1. amorphous sp²-bonded BN, reaction B-N + HF → B-F + H-N of one molecule with one B-N bond, at one 1.48 Å bond picked for a low transition state, with the attacked B bonded to 3 N, and the leaving N to 3 B at angles of 102° and 143° to the bond, with the molecule beside it, before it reacts: r2SCAN+rVV10 (remark: the glass is a bond-switching model) distance from the attacked B to the leaving N 1.50 Å, distance from the attacked B to the molecule's F 2.71 Å, distance from the molecule's F to the transferred H 0.98 Å, distance from the leaving N to the transferred H 2.65 Å